Computed values

Formula & Space group & Method & Remark & Result \\
\hline
Ir-Au compound IrAu$_{5}$ & Cmmm & r²SCAN & doubtful: it includes the strain energy of another functional's geometry & ΔE$_{f}$ 0.27 eV atom⁻¹ \\
Cr6AgSe8 & R-3 & PET-OMat-S (machine-learned potential) & without LO-TO splitting & top zone-centre optical mode 353 1/cm \\